Computed values

We ran HSE06 on r2SCAN+rVV10 geometries on the 180° domain wall on (010) in polar orthorhombic (Pca21) HfO2 (with the tetragonal pattern reversed and the polar layers shifted by half a cell, strained across the polar axis by 0% along a and +3% along b) (remark: not checked against measurements) and found that its calculated bandgap (of a single domain, on the supercell's k-mesh) is 6.04 eV, its calculated bandgap (with the walls, on the supercell's k-mesh) is 5.42 eV, its E_VBM − E_VBM(single domain) is 0.43 eV and its ΔE_CBM (vs. single domain) is -0.20 eV.
When an indium–oxygen divacancy in InGaZnO4 (No. 10) (cation-ordered, In site with 6 O neighbours (mean 2.19 Å) and O site with 3 In + 1 Zn neighbours (mean 2.12 Å), moment 2 μB in charge state +1 and 1 μB in charge state 0) is calculated with HISS (remark: one charge is never the lowest (negative U); such values missed their lab check), the classical (Franck-Condon) emission energy for radiative electron capture at charge +1 is 1.51 eV and the E_abs for hole photoemission to the valence band from q = +1 (vertical) is 2.53 eV.
We ran rev-vdW-DF2 on RuH(PF3)* on Ru(0001) (remark: a bond is so stretched that an adsorbate may be little more than its pieces; a ligand is bound by another atom than usual) and found that its shortest bond between an Ru atom of the adsorbate and an Ru atom of the surface is 2.37 Å, its minimum adsorbate–surface P–Ru distance is 2.17 Å, its minimum adsorbate–surface H–Ru distance is 1.84 Å, its d_max(F-P) within the adsorbate is 1.66 Å and its r(Ru–H) within the adsorbate is 1.72 Å.
When the band of the antisymmetric C-H stretch of CH3 bonded to Si (6 modes per cell) at the reacting site after the step SiMe3(NMe2) → SiMe3* + NMe2* on Si(100)-p(2×2) (clean, buckled dimers) (simulation cell of 1.2 nm²) is calculated with rev-vdW-DF2 (remark: the product may have lower forms), the average length of the stretching bonds is 1.103 Å.
When benzotriazole adsorbed on amorphous SiO2 with 4.1 OH per nm² (1.45 nm² cell, gas at 10 Pa) is calculated with transition-state theory on optB88-vdW//r2SCAN+rVV10 (remark: not checked against measurements; one patch of a glass that a learned potential made; the slab has a lower form), the log10 θ_mol,eq (fractional, non-reactive) at 250 °C is -0.1.
When one H2 molecule in organosilicate glass (SiCOH) in porous form (methyl:Si = 2:3, cell formula Si27C18O45H54) (at the minimum-energy site of one simulation cell, centre 2.8 Å from the closest atom of the guest-free glass, closest contact H···H = 2.78 Å) is calculated with rev-vdW-DF2 on r2SCAN+rVV10 geometries (remark: not checked against measurements; the glass is a bond-switching model), the binding energy of the dissolved species in the host (free gas as zero, negative if bound) is -0.11 eV.
When a defect pair of a Ti atom occupying a Si lattice site and a vacant N site in β-Si3N4 (No. 176) (charge 0, spin 1/2, on the N site with 3 Si at a mean 1.73 Å, about Cs symmetry, nucleus: Si with 3 N at 1.75 Å, 2.77 Å from the atom with the most spin) is calculated with hybrid DFT (HSE06) (remark: the isotropic part lacks core polarization), the smallest-magnitude principal value of the ²⁹Si hyperfine tensor is -119 MHz, the intermediate-magnitude principal value of the ²⁹Si hyperfine tensor is -120 MHz and the ²⁹Si A-tensor eigenvalue of greatest magnitude is -150 MHz.
When the reaction Si(NCO)4 → Si(NCO)3* + NCO* on Mo (110), bare (supercell area of 1.12 nm²) is calculated with r2SCAN+rVV10 (remark: not checked against measurements), the ΔE_rxn (separated reactants → adsorbed products) is -5.06 eV.
When the product complex of the gas-phase reaction WF6 + Si(OH)(CH3)(OSiH3)2 → W(OSi(CH3)(OSiH3)2)F5 + HF (singlet; second reactant: a molecular model of a silanol beside a methyl; surface modeled: a low-k organosilicate) is calculated with PBE0-D3(BJ)//ωB97X-D3(BJ) (remark: not checked against measurements), the H_rel (298 K, separated reactants as zero) is -51.1 kJ mol⁻¹.
We ran DFT (LDA) on wz-ZnO ((0001)-oriented film, ε = -2% (biaxial), monodomain) (remark: not checked against measurements) and found that its C11 is 223 GPa, its C12 is 146 GPa, its C13 is 135 GPa, its C33 is 283 GPa and its C44 is 34 GPa.
We ran HSE06 on r2SCAN geometries on 1/3[-12-10](10-10) slip in GaN (No. 186) (cut between planes with d = 1.84 Å, electron carrier density 10×10²⁰ cm⁻³) (remark: not checked against measurements) and found that its unstable stacking fault energy γ_usf with relaxation only normal to the slip plane is 2510 mJ/m².
When an In atom occupying a Ga lattice site in monoclinic Ga2O3 (uncharged, at the octahedral gallium position) is calculated with PBEsol (partly with r2SCAN force constants) + T-matrix (remark: not checked against measurements), the phonon frequency at the scattering resonance is 2.9 THz.
We ran rev-vdW-DF2 on the elementary step MoO(OH)Br2* → MoOBr2* + OH* on the Mo/N termination of β-Mo2N(001) (remark: this method missed its lab check) and found that its activation energy from the adsorbed reactant is 1.00 eV.